Calculated properties

| Compound | System | Method | Remark | Lattice thermal conductivity at 300 K with defect scattering from force-constant changes only [W/(m K)] |
|---|---|---|---|---|
| GaN (gallium(III) nitride) | silicon replacing nitrogen (Si_N), -1 charge state, 1 × 10²⁰ defects per cm³, excluding scattering by free carriers, isotropic average | PBEsol (partly with r2SCAN force constants) + T-matrix and Boltzmann transport | the same calculation in r2SCAN missed its lab check on dopants that give free carriers; the defect's scattering is probably a little low; the change in the bonds probably reaches beyond the atoms calculated | 120 |